- HfGe₂O₆ (C2/c): DFT (r2SCAN) bulk modulus B0 90 GPa
- CuCdAlS₃ (C222₁): DFT (r2SCAN) bulk modulus B0 76 GPa
- BiSc(BO3)2 (R-3): r2SCAN+rVV10 bulk modulus B0 155 GPa
- Ba₂CaOsO₆ (Fm3̄m): DFT (r2SCAN) bulk modulus B0 125 GPa
- Nd2MgSe4 (Fd-3m): r2SCAN+rVV10 bulk modulus B0 54 GPa
- ZnAl₂ (P3̄m1): DFT (r2SCAN) bulk modulus B0 91 GPa
- AgCr₃O₈ (C2/m): DFT (r2SCAN) bulk modulus B0 54 GPa
- CrSi2-type TaGe₂: DFT (r2SCAN) bulk modulus B0 163 GPa
- ZrAg₂Si₂ (I4/mmm): DFT (r2SCAN) bulk modulus B0 128 GPa
- Ca₃Ni₄B₄N₃ (I4/mmm): DFT (r2SCAN) bulk modulus B0 152 GPa
- BaBi₂ (P2₁/m): r2SCAN+rVV10 bulk modulus B0 32 GPa
- Cu₂IrO₅ (C2/c): DFT (r2SCAN) bulk modulus B0 157 GPa
- Ca₅TiSn₄(BO₃)₁₀ (P1̄): DFT (r2SCAN) bulk modulus B0 129 GPa
- Cs₂MgTe₂ (Ibam): r2SCAN+rVV10 bulk modulus B0 17 GPa
- InAlO₂ (R3̄m): r2SCAN+rVV10 bulk modulus B0 172 GPa
- CaZnIn (Pnma): DFT (r2SCAN) bulk modulus B0 49 GPa